1. LuO$_{16}$Sc$_2$Ta$_4$Y (No. 5): DFT-HSE06 calculated band gap 5.45 eV
2. CsO2Cl (Cmcm): DFT-HSE06 calculated band gap 4.20 eV